Calculations on BaPdO3 (C2/m) with DFT-r2SCAN yield a bulk modulus of 84 GPa.
Calculations on IrGa4Al (I4/mcm) with DFT-PBEsol yield a bulk modulus of 110 GPa.
With DFT-PBEsol, we obtain for Hf2B3 (Cmcm) a bulk modulus of 232 GPa.
Calculations on Nb4Mn4Ni4AlGa3 (P-43m) with PET-OMat-S (machine-learned potential) yield a bulk modulus of 184 GPa.
Calculations on Ba2CaCu2ZnO6 (P4/mmm) with DFT-PBEsol yield a bulk modulus of 88 GPa.
With DFT-r2SCAN, we obtain for Y2Fe2CSi2 (C2/m) a bulk modulus of 132 GPa.
With PET-OMAD-S (machine-learned potential), we obtain for Ta4W5 (P-3m1) a bulk modulus of 237 GPa.
Calculations on PtNi2Cu3Al6 (I4mm) with HSE12s yield a bulk modulus of 146 GPa.
Calculations on TaCu2 (P6/mmm) with EAM (force field) yield a bulk modulus of 138 GPa.
With DFT-PBEsol, we obtain for Ru2PtNiAl4 (P4/mmm) a bulk modulus of 203 GPa.
Calculations on PtNiCu3 (Imm2) with EAM (force field) yield a bulk modulus of 159 GPa.
With DFT-PBEsol, we obtain for Ag3InAl2Se6 (I-4) a bulk modulus of 59 GPa.
With PET-OMat-S (machine-learned potential), we obtain for Be2ZnHgS4 (Pm) a bulk modulus of 72 GPa.
With DFT-PBEsol, we obtain for ZrTaRu (I4mm) a bulk modulus of 199 GPa.
With DFT-HSE06, we obtain for CaZn2Al2 (I4/mmm) a bulk modulus of 63 GPa.
With PET-OMAD-S (machine-learned potential), we obtain for Mg2InY3Zn3 (Amm2) a bulk modulus of 58 GPa.
With SevenNet-l3i5 (machine-learned potential), we obtain for Sc3SnO (P4/mbm) (remark: doubtful) a bulk modulus of 76 GPa.
Calculations on MgHg2ZnSe4 (I-42m) with DFT-r2SCAN yield a bulk modulus of 53 GPa.
With DFT-r2SCAN, we obtain for Sn2Si2CGe3 (Cmm2) a bulk modulus of 81 GPa.
With DFT-PBEsol, we obtain for SrMgPdGe2 (I-4m2) a bulk modulus of 73 GPa.
Calculations on Ba2Sr2Cu (P4/mmm) with DFT-PBEsol yield a bulk modulus of 16 GPa.
With DFT-r2SCAN, we obtain for ZrHf2Se (Cmcm) a bulk modulus of 125 GPa.
Calculations on Sc4CTeS (Imma) with MACE-MPA-0 (machine-learned potential) yield a bulk modulus of 47 GPa.
With DFT-PBEsol, we obtain for CaLa3Te4 (P63/mmc) a bulk modulus of 54 GPa.
Calculations on Y2Ni8InSnAl4 (C2/m) with PET-OMat-S (machine-learned potential) yield a bulk modulus of 90 GPa.
With DFT-PBEsol, we obtain for ordered In0.8Ga0.2As (R3m) a bulk modulus of 57 GPa.
Calculations on Mg2Zn3SSe4 (Imm2) with DFT-PBEsol yield a bulk modulus of 59 GPa.
Calculations on Ca6Mg2N (Fm-3m) with DFT-PBEsol yield a bulk modulus of 29 GPa.
Calculations on HfTiBi (Pnma) with DFT-PBEsol yield a bulk modulus of 113 GPa.
With DFT-PBEsol, we obtain for MnFe2Ge (I4/mmm) a bulk modulus of 244 GPa.
With DFT-r2SCAN, we obtain for Pb3STe2 (C2/m) a bulk modulus of 47 GPa.
With SevenNet-0 (machine-learned potential), we obtain for Ag2CO3 (P21/m) a bulk modulus of 41 GPa.